With DD-PBE0 on HSE06 geometries, we obtain for Al on In's site next to Ga on In's site in bixbyite In2O3 [Ia-3] (charge +1, spin 1/2, on the In site with 6 O at a mean 2.18 Å and the In site with 6 O at a mean 2.19 Å, about C1 symmetry, nucleus: O with 1 Al at 1.96 Å and 2 In at 2.22 to 2.35 Å, with the most spin) an isotropic ¹⁷O hyperfine coupling a of -47.0 MHz, an axial ¹⁷O hyperfine coupling b (A∥ = a + 2b) of -121 MHz, a quadrupole coupling eQVzz/h of ¹⁷O of -12.8 MHz and a net spin on the atom (in its Voronoi cell) of 0.799 electrons.
With TASK, we obtain for interstitial Si near the interface of SiO2 on Si(001) (model 3) (d = 4.2 Å into a-SiO2 (interface 1), coordination 4 O for charge +2 and 3 O + 1 Si for charge 0) (remark: one site in one model; one charge is only metastable; the defect moves or rebonds away from this site; the same calculation in HSE06 missed its lab check) a transition level above valence band of Si (+2/+1) of -1.77 eV and a transition level above valence band of Si (+1/0) of -0.19 eV.